With r2SCAN, we obtain for SrCuSe$_2$ [Cmcm] (-1.2% biaxial strain in the (001) plane) a longest center-to-vertex distance in the Cu coordination polyhedron of 2.451 Å and an out-of-plane strain ε$_⊥$ for the (001) orientation of 0.560 %.

Calculations on Mn$_3$CoFe$_6$Ni$_6$ [I4mm] (+3% uniaxial strain along [001]) with MEAM (force field) yield an E$_{strain}$ of 4.089 meV/atom and a uniaxial stress (tension positive) of 3.878 GPa.

Calculations on TiRhPtCu [Pmmm] (at 6 GPa) with HISS yield an electronic density of states near the Fermi level (within about 0.2 eV) of 0.133 states/eV per atom.

With PBEsol+DMFT, we obtain for MnCr$_3$Te$_4$ [P$\bar{4}$2m] a largest screened d-shell local moment in the paramagnetic phase of 4.057 μ_B and a largest instantaneous d-electron local moment of 4.195 μ_B.